According to PW91, ordered Mg0.2Zn0.8S (space group R3m) (fixed CdZn4S5 cell) has a calculated Eg^dir of 2.159 eV.

According to HSE06@PBE, SrPbGeO4 (space group P212121) (remark: doubtful: the k-points may have missed a band edge, or a crossing of bands) has a calculated Eg^dir of 4.854 eV.

According to GGA-PBEsol, ordered Ba0.5Sr0.5HfO3 (space group Amm2) has a calculated Eg^dir of 2.988 eV.

At the HSE06@PBE level, antifluorite Be2C (uniaxial [110] strain of +3%) shows a calculated Eg^dir of 4.680 eV.